Calculated properties

crystal  space group  system  theory  remark  defect formation enthalpy ΔHf [eV]
WTaS3Se  P3m1  neutral interstitial Cu atom, relative to the pure elements, supercell of 36 atoms  LDA  doubtful: it includes the strain energy of another functional's geometry  1.1
TaWB2  R-3m  neutral vacancy on the B sublattice, relative to the pure elements, supercell of 28 atoms  PBE  -  0.3
Cu7Zn  P2/m  neutral Cu vacancy (site 3 of 5), 32-atom cell, Zn-rich  PET-OMAD-S (machine-learned potential)  -  1.2
SiGeO4  Cmmm  neutral Si-on-Ge antisite, under -2.25% of biaxial strain in the (001) plane ({001} on the underlying tetragonal axes), 24-atom cell, from the pure elements  LDA  -  -3.7
Cd3S2Se  P3m1  neutral vacancy on the S sublattice (site 1 of 2), relative to the pure elements, supercell of 54 atoms  PBEsol  -  2.9
AuCuSb  Pmm2  neutral native Sb interstitial, relative to the pure elements, supercell of 24 atoms  PBEsol  -  2.6
MgZnO2  R-3m  neutral O vacancy, 28-atom cell, from the pure elements  PBE  -  4.9
Sc2In3Al3N8  Cmm2  neutral antisite In on the Al sublattice (site 1 of 2), relative to the pure elements, supercell of 32 atoms  PBE  -  2.8
BN  P-6m2  neutral N vacancy (site 2 of 2), 48-atom cell, N-rich  PET-OMat-S (machine-learned potential)  doubtful: it includes the strain energy of another functional's geometry  7.1
SnGeSi2O8  Pm  neutral Ge-on-Si antisite (site 2 of 2), 48-atom cell, from the pure elements  r2SCAN  doubtful  2.9
W4S5Se3  P3m1  neutral vacancy on the S sublattice (site 1 of 5), relative to the pure elements, supercell of 36 atoms  PBE  doubtful: it includes the strain energy of another functional's geometry  3.0
InGa3Se2S2  P3m1  neutral antisite In on the Ga sublattice (next to 1 In and 3 S), relative to the pure elements, supercell of 32 atoms  LDA  doubtful: it includes the strain energy of another functional's geometry  0.0
SnBiSbTe4  -  neutral Bi-on-Sb antisite in a sheet, 28-atom cell, from the pure elements  PBEsol  doubtful: it includes the strain energy of another functional's geometry  -0.3
Hf2ZrTiSi4  Pm  neutral vacancy on the Si sublattice (site 1 of 4), relative to the pure elements, supercell of 32 atoms  PBEsol  -  3.0
Li12WMoN8  P-4m2  neutral vacancy on the Li sublattice (site 1 of 4), relative to the pure elements, supercell of 44 atoms  PBEsol  -  3.3
double perovskite Sr2MgWO6  I4/m  neutral antisite Sr on the Mg sublattice, relative to the pure elements, supercell of 40 atoms  LAK  doubtful: it includes the strain energy of another functional's geometry  4.3